DFT results

Crystal  Symmetry  Case  Functional  Remark  Density of states within about 0.4 eV of the Fermi energy [states/eV per atom]
ZrNbW$_4$  F$\bar{4}$3m, no. 216  neutral W vacancy, calculated in a cell of 24 atoms  r²SCAN  -  0.605
Ti2NbZn  P4/mmm  -  rev-vdW-DF2  -  1.064
PdNiGe  P4/nmm  Si substituting for Ge, 1 in 8  HSE  -  0.141
Ti$_2$Mo$_3$Si$_4$  P2$_1$/c, no. 14  Bi atom occupying a Si lattice site (next to 4 Mo, 1 Si and 4 Ti), on 1 of 16 sublattice sites  GGA-PBEsol  -  0.727
Sc$_3$FeIn$_3$Ge$_2$  P31m, no. 157  -  vdW-DF2  -  0.531
ZrTi3NbN5  R3m  neutral Ti vacancy (site 3 of 3), 40-atom cell  GGA-PBEsol  doubtful: the cells may differ in a second way, such as a distortion that only some of them made, so their differences needn't come from the stated change  0.365
La$_2$AgZn$_4$Ge$_3$  C222, no. 21  Al atom occupying a Ge lattice site (4-fold site), on 1 of 9 sublattice sites  r2SCAN+SOC  -  0.283
Hf$_8$C$_4$N$_3$  C2/m, no. 12  neutral Hf vacancy (next to 2 C and 3 N), calculated in a cell of 30 atoms  r²SCAN  -  0.210